Within HSE, In2 O6 Sn1 Zn1 [R3] is found to have a computed minimum direct energy gap of 3.031 eV and a median energy of optical transitions of 10.39 eV.

Within HSE, In3GaAl3P7 [R3m] (+2% biaxial strain in the (0001) plane) is found to have a computed minimum direct energy gap of 1.836 eV, a total energy per atom referenced to zero strain of 9.215 meV per atom and an average in-plane stress (tensile positive) of 3.253 GPa.

Within DD-PBE0, pyrite-type SiN₂ (-2.4% (001) biaxial strain) is found to have a computed minimum direct energy gap of 7.547 eV.

ordered ZrS₀.₅Se₁.₅ [P-1] (in the Sn₂SSe₃ lattice) was studied in r2SCAN+D3(BJ), where its computed minimum direct energy gap equals 0.782 eV.

Within MS0, Al1 Cu1 S2 [P-4m2] is found to have a computed minimum direct energy gap of 2.090 eV. In the lab, Al1 Cu1 S2 (chalcopyrite, I-42d) shows a band gap of 3.49 eV (300 K, direct, electroreflectance).

Within HSE, Mg2 Mo1 O5 [Cmcm] is found to have a computed minimum direct energy gap of 3.458 eV.

Within DD-RSH-CAM, C₁₄H₁₀Br₂ [P2₁/c] (under 0.5 GPa) is found to have a computed minimum direct energy gap of 6.116 eV.

Na1 O7 Sc1 V2 [C2] was studied in DD-r2SCANH, where its computed minimum direct energy gap equals 5.795 eV.

La6Mn2InGaS14 [P3] (spins alternating (0001) planes) was studied in GGA-PBEsol, where its computed minimum direct energy gap equals 1.081 eV.

Al1 Cu1 F4 [P-43m] (under 4 GPa) was studied in B3LYP, where its computed minimum direct energy gap equals 2.694 eV.

Bi1 Li6 O8 Ta1 [Fmm2] (-1% [010] uniaxial strain) was studied in HSE, where its computed minimum direct energy gap equals 3.921 eV, its total energy per atom referenced to zero strain equals 0.457 meV per atom and its uniaxial normal stress (compression negative) equals -1.498 GPa.

Mg2 Se5 Te1 Zn4 [Cm] (+1% (100) biaxial strain) was studied in HSE, where its computed minimum direct energy gap equals 2.045 eV, its total energy per atom referenced to zero strain equals 1.481 meV per atom and its average in-plane stress (tensile positive) equals 1.039 GPa.